monoclinic ZrO2, space group P21/c, doped with neodymium (18.8% of cation sites) and containing 4.69% compensating oxygen vacancies, stress-free, one quasi-random Zr26Nd6O61 cell / r2SCAN+rVV10 / mean Born effective charge of Nd 4.15 e / mean Born effective charge of Zr 5.18 e / mean Born effective charge of O -2.62 e
P42/nmc tetragonal HfO2, Nd on 6.25% of cation sites, compensating O vacancies on 1.56% of O sites, clamped to the polar phase's (001) plane at -2% biaxial strain, in its own lowest orientation, one quasi-random Hf30Nd2O63 cell / r2SCAN+rVV10 (remark: the tetragonal cell is distorted, and is tetragonal only on average) / mean Born effective charge of Nd 4.14 e / mean Born effective charge of Hf 5.24 e / mean Born effective charge of O -2.63 e
vacancy-compensated Nd-doped Pca2₁ HfO2, Nd on 12.5% of cation sites and vacancies on 3.12% of O sites, stress-free, one quasi-random Hf28Nd4O62 cell / r2SCAN+rVV10 (remark: the polar phase is strongly distorted) / mean Born effective charge of Nd 4.12 e / mean Born effective charge of Hf 5.17 e / mean Born effective charge of O -2.60 e
tetragonal (P42/nmc) Hf0.5Zr0.5O2 with Nd on 12.5% of the cation sites and compensating vacancies on 3.12% of the O sites, stress-free, one quasi-random Hf14Zr14Nd4O62 cell / r2SCAN+rVV10 (remark: the tetragonal cell is distorted, and is tetragonal only on average) / mean Born effective charge of Nd 4.16 e / mean Born effective charge of Hf 5.23 e / mean Born effective charge of Zr 5.38 e / mean Born effective charge of O -2.66 e